Computed values

transition-state theory on r²SCAN+rVV10 predicts that a single Zr adatom on Au(100) (remark: this method missed its lab check on barriers; the adatom is metastable, as it's lower once it enters or rearranges the surface; the prefactor is assumed, and may be tenfold off; only a scale, as the barrier is under 3 kT) has a rate per path of exchange with a surface atom (25 °C) of 7.1e+11 s⁻¹, a rate per path of exchange with a surface atom (100 °C) of 1e+12 s⁻¹, a rate per path of exchange with a surface atom (250 °C) of 1.5e+12 s⁻¹ and a rate per path of exchange with a surface atom (400 °C) of 1.9e+12 s⁻¹.
transition-state theory on RPBE gives a single Co adatom on the Co_0.75Bi_0.25 surface alloy on Co(0001) (alloyed in the top layer only) (remark: not checked against measurements; the adatom is metastable, as it's lower once it enters or rearranges the surface; the added element's arrangement is assumed; the prefactor is assumed, and may be tenfold off) a rate per path of exchange with a surface atom (25 °C) of 320 s⁻¹, a rate per path of exchange with a surface atom (100 °C) of 31000 s⁻¹, a rate per path of exchange with a surface atom (250 °C) of 5.7e+06 s⁻¹ and a rate per path of exchange with a surface atom (400 °C) of 1e+08 s⁻¹.
transition-state theory on RPBE with PBEsol's prefactor predicts that one Co atom adsorbed on Cu(111) containing 25 at.% Co in the topmost layer (remark: not checked against measurements; the added element's arrangement is assumed; the prefactor is assumed, and may be tenfold off) has a rate per path of exchange with a surface atom (25 °C) of 8e-08 s⁻¹, a rate per path of exchange with a surface atom (100 °C) of 0.00064 s⁻¹, a rate per path of exchange with a surface atom (250 °C) of 18 s⁻¹ and a rate per path of exchange with a surface atom (400 °C) of 5300 s⁻¹.
transition-state theory on r²SCAN+rVV10 predicts that an isolated Ta adatom on Rh(100) (remark: this method missed its lab check on barriers; the adatom is metastable, as it's lower once it enters or rearranges the surface; the program warned about an electronic state; the prefactor is assumed, and may be tenfold off) has a rate per path of exchange with a surface atom (25 °C) of 8e-08 s⁻¹, a rate per path of exchange with a surface atom (100 °C) of 0.00063 s⁻¹, a rate per path of exchange with a surface atom (250 °C) of 17 s⁻¹ and a rate per path of exchange with a surface atom (400 °C) of 5100 s⁻¹.
transition-state theory on RPBE gives a single Co adatom on the Al(111) surface whose outermost layer is one-quarter Mn (remark: not checked against measurements; a lower route may have been missed; a lower site may have been missed; the adatom is metastable, as it's lower once it enters or rearranges the surface; the adatom is partly embedded, or the surface buckles under it; functionals disagree on its spin; the added element's arrangement is assumed; the prefactor is assumed, and may be tenfold off) a rate per path of exchange with a surface atom (25 °C) of 1e+10 s⁻¹, a rate per path of exchange with a surface atom (100 °C) of 4.7e+10 s⁻¹ and a rate per path of exchange with a surface atom (250 °C) of 2.9e+11 s⁻¹.